Simulation summary

r2SCAN gives SrO₂ [Pnma] an electronic permittivity of 2.97, an ionic permittivity of 5.68, a refractive index of 1.72, a birefringence of 0.132, a reflectance below the gap of 0.071 and an electronic polarisability of 4.32 Å³ per formula unit.
r2SCAN gives Ca₂Ga₂SiO₆(OH)₂ [I4̄2m] an electronic permittivity of 2.88, an ionic permittivity of 4.64, a refractive index of 1.70, a birefringence of 0.000, a reflectance below the gap of 0.067 and an electronic polarisability of 16.3 Å³ per formula unit.
HSE06 predicts that CaY₂ZrO₆ [R3] has an electronic permittivity of 3.66, a refractive index of 1.91, a birefringence of 0.049, a reflectance below the gap of 0.098 and an electronic polarisability of 15.8 Å³ per formula unit.
r2SCAN and r2SCAN+rVV10 predicts that Cs2GeSe4 [C2/m] has an electronic permittivity of 4.26, an ionic permittivity of 2.49, a refractive index of 2.06, a birefringence of 0.186, a reflectance below the gap of 0.121 and an electronic polarisability of 31.0 Å³ per formula unit.
HSE06 predicts that Ca₂YVO₆ [P2₁/c] has an electronic permittivity of 4.80, a refractive index of 2.19, a birefringence of 0.039, a reflectance below the gap of 0.139 and an electronic polarisability of 16.4 Å³ per formula unit.
HSE06 gives Al2TiCl8 [C2/c] an electronic permittivity of 2.71, a refractive index of 1.64, a birefringence of 0.070, a reflectance below the gap of 0.059 and an electronic polarisability of 24.4 Å³ per formula unit.
r2SCAN gives Li2CN2 [I4/mmm] an electronic permittivity of 2.62, an ionic permittivity of 2.39, a refractive index of 1.62, a birefringence of 0.413, a reflectance below the gap of 0.056 and an electronic polarisability of 4.88 Å³ per formula unit.
HSE06 gives LiSr₃IrO₆ [C2/c] an electronic permittivity of 4.36, a refractive index of 2.09, a birefringence of 0.026, a reflectance below the gap of 0.124 and an electronic polarisability of 18.8 Å³ per formula unit.